{"formula": "BaCm₂Si₃O₁₀", "sg": "P2₁/m, monoclinic", "xc": "r2SCAN meta-GGA", "Bader volume averaged over Ba sites [Å³]": 25.5, "mean Bader volume per curium atom [Å³]": 17.6, "Bader volume averaged over Si sites [Å³]": 2.8, "Bader volume averaged over O sites [Å³]": 15.9}
{"formula": "BaAuF", "sg": "Cmcm", "xc": "r2SCAN+rVV10", "Bader volume averaged over Ba sites [Å³]": 24.5, "Bader volume averaged over Au sites [Å³]": 32.7, "Bader volume averaged over F sites [Å³]": 14.5}
{"formula": "CoAu2Zn8", "sg": "Immm", "xc": "r2SCAN meta-GGA", "Bader volume averaged over Co sites [Å³]": 13.1, "Bader volume averaged over Au sites [Å³]": 21.2, "Bader volume averaged over Zn sites [Å³]": 13.1}
{"formula": "NaLiCu₂F₈", "sg": "I422, tetragonal", "xc": "r2SCAN meta-GGA", "Bader volume averaged over Na sites [Å³]": 7.6, "Bader volume averaged over Li sites [Å³]": 3.6, "Bader volume averaged over Cu sites [Å³]": 8.7, "Bader volume averaged over F sites [Å³]": 13.3}
{"formula": "Y₂In₉Sn", "sg": "P4/mmm, tetragonal", "xc": "r2SCAN meta-GGA", "Bader volume averaged over Y sites [Å³]": 17.6, "Bader volume averaged over In sites [Å³]": 26.8, "Bader volume averaged over Sn sites [Å³]": 27.2}
{"formula": "Ba₂SiO₄", "sg": "Pnma, orthorhombic", "xc": "r2SCAN meta-GGA", "Bader volume averaged over Ba sites [Å³]": 26.6, "Bader volume averaged over Si sites [Å³]": 2.9, "Bader volume averaged over O sites [Å³]": 18.5}
{"formula": "SrAm₂Se₄", "sg": "I-42d, tetragonal", "xc": "r2SCAN+rVV10", "Bader volume averaged over Sr sites [Å³]": 17.9, "Bader volume averaged over Am sites [Å³]": 20.9, "Bader volume averaged over Se sites [Å³]": 29.6}
{"formula": "Ca₄PS₂", "sg": "Cmcm, orthorhombic", "xc": "r2SCAN+rVV10", "Bader volume averaged over Ca sites [Å³]": 15.1, "Bader volume averaged over P sites [Å³]": 42.8, "Bader volume averaged over S sites [Å³]": 33.3}